r2SCAN+rVV10 gives the Te4S(11-20) surface (P3221, #154) a specific surface energy of 0.3 J/m^2.

r2SCAN gives YAl3Ge3 (R-3, #148) an atomic volume of 22 A^3/atom.